Computed values

Task: estimate the PBEsol result for TiFe2In in Fm-3m.
Answer: lattice constant a 5.991 Å, density 8.476 g/cm³, mean distance to the nearest neighbour 2.594 Å and mean distance from In to its 8 nearest neighbours 2.594 Å

Q: What does r2SCAN give for SrY2F8 in C2/m?
A: The lattice constant a is 6.891 Å, the lattice constant b is 10.24 Å, the lattice constant c is 4.204 Å, the density is 4.775 g/cm³, the mean distance to the nearest neighbour is 2.280 Å and the β of the conventional cell is 101.8 °.